DFT results

r2SCAN and r2SCAN+rVV10 predicts that Na3Sr3GaP4 [P63mc, no. 186] has a frequency of the highest polar LO mode of 329 1/cm. r2SCAN gives Ag2AlBO4 [I-4, no. 82] a frequency of the highest polar LO mode of 997 1/cm. r2SCAN predicts that Y3Ag3TiS8 [R-3m, no. 166] (remark: has imaginary modes) has a frequency of the highest polar LO mode of 320 1/cm. r2SCAN predicts that Ca3P6O6N8 [P-3, no. 147] has a frequency of the highest polar LO mode of 1281 1/cm. r2SCAN predicts that Ca3Ga2Ge3O12 [Ia-3d] has a frequency of the highest polar LO mode of 800 1/cm. r2SCAN and HSE06 gives Gd2Ge2O7 (gadolinium pyrogermanate) [P1, no. 1] a frequency of the highest polar LO mode of 866 1/cm. r2SCAN predicts that kurgantaite (SrCaB5O9Cl·H2O) has a frequency of the highest polar LO mode of 3504 1/cm. r2SCAN+U and HSE06 gives CaV2O(PO4)2 [Pnma, no. 62] a frequency of the highest polar LO mode of 1261 1/cm. r2SCAN+U and HSE06 predicts that ZnCrRhO4 [Imma, no. 74] has a frequency of the highest polar LO mode of 686 1/cm. r2SCAN gives perovskite cesium calcium hydride a frequency of the highest polar LO mode of 1121 1/cm. r2SCAN and HSE06 predicts that Ho2CuGe4O12 [P-1, no. 2] has a frequency of the highest polar LO mode of 908 1/cm. r2SCAN gives BaAg2GeF8 [P2/m] a frequency of the highest polar LO mode of 635 1/cm. r2SCAN and r2SCAN+rVV10 gives C2H2N8O3Pb [C2/c, no. 15] a frequency of the highest polar LO mode of 3542 1/cm. r2SCAN+U and HSE06 predicts that Cr2(SO4)3 (chromium(III) sulphate) [R-3, no. 148] has a frequency of the highest polar LO mode of 1297 1/cm. r2SCAN gives K2Mo3O10 [C2/c] a frequency of the highest polar LO mode of 991 1/cm. r2SCAN and r2SCAN+rVV10 gives KCaBr3 [Pnma] a frequency of the highest polar LO mode of 248 1/cm. r2SCAN gives LaZnAsO [R-3m, no. 166] a frequency of the highest polar LO mode of 525 1/cm. r2SCAN gives cryolite-type sodium hexafluorogallate a frequency of the highest polar LO mode of 565 1/cm. PBEsol+U predicts that In2VO5 [Pna21, no. 33] has a frequency of the highest polar LO mode of 791 1/cm. r2SCAN gives Mg3Hf2ZrN6 [C2/m, no. 12] a frequency of the highest polar LO mode of 676 1/cm. r2SCAN predicts that BaScO2F [P4/mmm] has a frequency of the highest polar LO mode of 655 1/cm. PBEsol+U gives cubic nickel monoxide a frequency of the highest polar LO mode of 569 1/cm. In experiments on it, the zone-centre LO phonon is 580 cm⁻¹. r2SCAN gives Cd2GeAs4 [Pnma, no. 62] a frequency of the highest polar LO mode of 284 1/cm. r2SCAN gives GaAl3O6 [P-1] a frequency of the highest polar LO mode of 911 1/cm.